DFT results

Within GGA-PBEsol, a single Ta atom adsorbed at an A-type, square-microfaceted step of Rh(111) (remark: the same calculation in r2SCAN+rVV10 missed its lab check on metal adatoms; the adatom is metastable, as it's lower once it enters or rearranges the surface) is found to have an adsorption energy at the step's foot, from the free atom (negative if bound) of -10.004 eV.